vdW-DF2 run on OsBa2H6 (Fm-3m), (111) slab, 13.8 Å slab finished: ionization energy = 2.4 eV
hybrid DFT (HSE06) run on KP (P212121), (100) surface, 6.0 Å film finished: ionization energy = 2.9 eV